gaseous Nb(O)Me, name: methyloxoniobium
functional: ωB97X-D3(BJ)
Nb–O interatomic distance: 1.680 Å
Nb–C interatomic distance: 2.166 Å
C–Nb–O valence angle: 110 deg

gaseous NbOCl⁻, quartet, anion of: chlorooxoniobium
functional: ωB97X-D3(BJ)
Nb–O interatomic distance: 1.723 Å
Nb–Cl interatomic distance: 2.453 Å
Cl–Nb–O valence angle: 132 deg

saddle point for the gas-phase Nb(CH3O)5 + SiH4 → Nb(CH3O)4(SiH3) + CH3OH silylation reaction, singlet path
functional: ωB97X-D3(BJ)
Nb···O separation in the bond undergoing cleavage: 2.15 Å
Mayer bond order (MBO) of the Nb–O bond being broken: 0.45
H···Si separation in the bond undergoing cleavage: 1.86 Å
Mayer bond order (MBO) of the H–Si bond being broken: 0.40
Nb-Si distance (forming bond): 2.96 Å
forming-bond Nb-Si Mayer BO: 0.49

NbOI2 monolayer (NbOI2 structure type), at -2% strain along the metal-oxygen chain axis with the other axis held, relaxed from a polar start
functional: r2SCAN+rVV10
remark: not checked against measurements; it has no polar well
Nb-O distance (Nb with 6 neighbors): 1.91 Å
shortest Nb–I bond length for 6-coordinate Nb: 2.78 Å
longest Nb–I contact around Nb in 6-fold coordination: 2.90 Å

gaseous NbO(NH2)2, name: diamidooxoniobium
functional: ωB97X-D3(BJ)
Nb–O interatomic distance: 1.696 Å
distance from the niobium centre to a ligand nitrogen atom: 1.991 Å
θ(N–Nb–N): 128 deg
N–Nb–O valence angle: 116 deg

the second intermediate in the aqueous cleavage of the Nb-O bond of NbO(OH)2-ONbO(OH)2 (a cluster model of Nb2O5) by H2O2 (keeping its O-O bond), 3 further explicit waters, etchant at 1 mol/L, a path on which the metal first binds the new group; at this point: with the bond whole and a new group other than water on the metal
functional: B3LYP-D4/C-PCM
Nb-O bond distance (bond to the leaving group): 2.072 Å

product-side complex on the gas-phase silylation pathway from Nb(CH3O)5 + Si2H6 to Nb(CH3O)4(SiH3) + SiH3OCH3, singlet
functional: ωB97X-D3(BJ)
Nb-O bond length (bond that breaks during the reaction): 2.19 Å
Nb-O MBO (bond broken on reaction): 0.33
interatomic distance for the Si–Si bond that undergoes cleavage: 3.55 Å
MBO(Si–Si), bond broken by the reaction: 0.00
Nb-Si internuclear distance for the bond formed in going from reactants to products: 2.67 Å
MBO(Nb–Si) for the bond formed during the reaction: 0.93

third intermediate in the aqueous cleavage of the Nb-O bond of NbO(OH)2-ONbO(OH)2 (a cluster model of Nb2O5) by H2O2 (keeping its O-O bond), 3 further explicit waters, etchant at 1 mol/L, a path on which the metal first binds the new group; at this point: with the bond whole and a new group other than water on the metal
functional: B3LYP-D4/C-PCM
Nb-O bond distance (bond to the leaving group): 2.586 Å

gas-phase proton-transfer reaction NbF5 + HCOOH → Nb(HCOO)F4 + HF
functional: ωB97X-D3(BJ)
new Nb–O bond length in the first product: 2.15 Å
first-product Mayer bond order for the newly created Nb–O bond: 1.09
net atomic charge of Nb in the first product by Hirshfeld partitioning: 1.09 e
interatomic distance R(H-F) of the newly created bond in the second product: 0.93 Å
Mayer bond order of the new H-F bond in the second product: 0.97

gaseous NbO2F⁻, doublet, anion of: fluorodioxoniobium
functional: ωB97X-D3(BJ)
distance from the niobium centre to a ligand oxygen atom: 1.748 Å
Nb–F interatomic distance: 1.959 Å
F–Nb–O valence angle: 117 deg
θ(O–Nb–O): 112 deg

monolayer NbOBr2 in the NbOI2 structure, at -4% biaxial strain, relaxed from a polar start
functional: r2SCAN+rVV10
remark: not checked against measurements; it has no polar well
Nb-O distance (Nb with 6 neighbors): 1.87 Å
shortest Nb–Br bond length for 6-coordinate Nb: 2.58 Å
longest Nb–Br contact around Nb in 6-fold coordination: 2.68 Å

third transition state in the aqueous cleavage of the Nb-O bond of NbO(OH)2-ONbO(OH)2 (a cluster model of Nb2O5) by H2O2 (keeping its O-O bond), 3 further explicit waters, etchant at 1 mol/L, a path on which the metal first binds the new group; at this point: Nb-O forms and H transfer
functional: B3LYP-D4/C-PCM
Nb-O bond distance (bond to the leaving group): 2.453 Å
magnitude of the unstable-mode frequency: 534 cm^-1

the third intermediate in the aqueous cleavage of the Nb-O bond of NbO(OH)2-ONbO(OH)2 (a cluster model of Nb2O5) by H3PO4, 3 further explicit waters, etchant at 1 mol/L, a path on which the metal first binds the new group; at this point: with the bond whole and a new group other than water on the metal
functional: B3LYP-D4/C-PCM
Nb-O bond distance (bond to the leaving group): 2.036 Å